Within transition-state theory on optB88-vdW//r2SCAN+rVV10, the reaction C2H3O2* + H2 → AcOH + H* at a full inhibitor layer of acetic acid (bound by AcOH + OH* → C2H3O2* + H2O; 0.7 per nm²) on model SiOCH: methylated a-SiO2, 2.8 Si-CH3 nm⁻², 1.4 OH nm⁻² (10 Pa gas pressure, 1.45 nm² cell) (remark: r2SCAN+rVV10 missed its lab check on layers' densities and losses; one patch of a glass that a learned potential made; the slab may have a lower form) is found to have a log10 of the site-normalised net rate (s⁻¹) at 150 °C, parallel reactions not considered of -15.7, a log10 of the site-normalised net rate (s⁻¹) at 250 °C, parallel reactions not considered of -12.3, a log10 of the site-normalised net rate (s⁻¹) at 350 °C, parallel reactions not considered of -9.9 and a log10 of the site-normalised net rate (s⁻¹) at 450 °C, parallel reactions not considered of -8.3.
The reaction [C2H5O]* + Mo(CO)6 → [C2H5O]Mo(CO)5* + CO at a full inhibitor layer of ethanol (bound by EtOH + OH* → C2H5O* + H2O; 5.4 per nm²), less one molecule per cell, on amorphous Al2O3 film surface with an areal OH density of 7.2/nm² (10 Pa gas pressure, 1.11 nm² cell) was studied in transition-state theory on HSE06-D3(BJ)//r2SCAN+rVV10 (remark: not checked against measurements; one patch of a glass that a learned potential made; the slab has a lower form; with estimated vibrations), where its log10 of the site-normalised net rate (s⁻¹) at 150 °C, parallel reactions not considered equals -14.8, its log10 of the site-normalised net rate (s⁻¹) at 250 °C, parallel reactions not considered equals -12.0 and its log10 of the site-normalised net rate (s⁻¹) at 350 °C, parallel reactions not considered equals -10.1.
The reaction Ru(EtCp)2 → C14H17Ru* + H* (by C-H scission; Ru(EtCp)2 = bis(ethylcyclopentadienyl)ruthenium) at a full inhibitor layer of butanoic acid (bound by nPrCOOH → C4H7O2* + ½ H2; 6.3 per nm²), less one molecule per cell, on bare Ru(0001) surface (10 Pa gas pressure, 1.57 nm² cell) was studied in transition-state theory on optB88-vdW//r2SCAN+rVV10 (remark: not checked against measurements; an unconfirmed saddle; assumes that the H is carried off; the inhibitors move aside, over an unknown barrier; with estimated vibrations), where its log10 of the site-normalised net rate (s⁻¹) at 150 °C, parallel reactions not considered equals -19.5, its log10 of the site-normalised net rate (s⁻¹) at 250 °C, parallel reactions not considered equals -16.1 and its log10 of the site-normalised net rate (s⁻¹) at 350 °C, parallel reactions not considered equals -13.7.
The reaction [C6H13S]* + HfCp(NMe2)3 → NMe2* + [C6H13S]Hf(C5H5)(NMe2)2 (HfCp(NMe2)3 = (cyclopentadienyl)tris(dimethylamido)hafnium) at a full inhibitor layer of hexanethiol (bound by HexSH + OH* → C6H13S* + H2O; 4.2 per nm²), less one molecule per cell, on amorphous HfO2 with 6.7 OH per nm² (1.19 nm² cell, gas at 10 Pa) was studied in transition-state theory on rev-vdW-DF2//r2SCAN+rVV10 (remark: not checked against measurements; from a constrained structure, not a true saddle; one patch of a glass that a learned potential made; with estimated vibrations), where its log10 of the site-normalised net rate (s⁻¹) at 150 °C, parallel reactions not considered equals -20.3, its log10 of the site-normalised net rate (s⁻¹) at 250 °C, parallel reactions not considered equals -17.8 and its log10 of the site-normalised net rate (s⁻¹) at 350 °C, parallel reactions not considered equals -16.1.
The reaction RuO4 → RuO3* + O* at a full inhibitor layer of 1,2,4-triazole (bound by triazole → C2H2N3* + ½ H2; 5.4 per nm²), less one molecule per cell, on bare Cu(111) surface (10 Pa gas pressure, 1.48 nm² cell) was studied in transition-state theory on r2SCAN+rVV10 (remark: not checked against measurements; an unconfirmed saddle; the inhibitors move aside, over an unknown barrier; the product can fall back, so it assumes a further step that takes 1 s; with estimated vibrations), where its log10 of the site-normalised net rate (s⁻¹) at 150 °C, parallel reactions not considered equals -6.3, its log10 of the site-normalised net rate (s⁻¹) at 250 °C, parallel reactions not considered equals -4.9 and its log10 of the site-normalised net rate (s⁻¹) at 350 °C, parallel reactions not considered equals -4.0.
Within transition-state theory on rev-vdW-DF2//r2SCAN+rVV10, the reaction Ru(EtCp)2 → C14H17Ru* + H* (by C-H scission; Ru(EtCp)2 = bis(ethylcyclopentadienyl)ruthenium) at a full inhibitor layer of butylphosphonic acid (bound by BuPO3H2 → PC4H10O3* + ½ H2; 5.4 per nm²) on bare W(110) surface (10 Pa gas pressure, 1.48 nm² cell) (remark: not checked against measurements; a structure isn't fully relaxed; from a constrained structure, not a true saddle; the final products' energy is unknown; the inhibitors move aside, over an unknown barrier; with estimated vibrations) is found to have a log10 of the site-normalised net rate (s⁻¹) at 150 °C, parallel reactions not considered of -70.3, a log10 of the site-normalised net rate (s⁻¹) at 250 °C, parallel reactions not considered of -57.3 and a log10 of the site-normalised net rate (s⁻¹) at 350 °C, parallel reactions not considered of -48.3.
Within transition-state theory on r2SCAN+rVV10, the reaction N-H* + Hf(MeCp)2Me(OMe) → N-Hf(MeCp)2Me* + MeOH (Hf(MeCp)2Me(OMe) = methoxo(methyl)bis(methylcyclopentadienyl)hafnium) at a full inhibitor layer of acetylacetone (enol) (bound by Hacac + NH2* → C5H7O2* + NH3; 3.4 per nm²), less one molecule per cell, on amorphous Si3N4 with 4.3 NH2 and 4.3 NH per nm² (1.16 nm² cell, gas at 10 Pa) (remark: not checked against measurements; a higher saddle may lie on the way; a spectator ligand has slipped on or left its metal; its edge-sharing tetrahedra may be unusually reactive; one patch of a glass that a learned potential made; the slab has a lower form; with estimated vibrations) is found to have a log10 of the site-normalised net rate (s⁻¹) at 150 °C, parallel reactions not considered of -35.0, a log10 of the site-normalised net rate (s⁻¹) at 250 °C, parallel reactions not considered of -29.3 and a log10 of the site-normalised net rate (s⁻¹) at 350 °C, parallel reactions not considered of -25.4.